DFT results

- ordered Sn0.375Si0.625 in P-43m, on the lattice of Si5Ge3: B3LYP calculated band gap 1.52 eV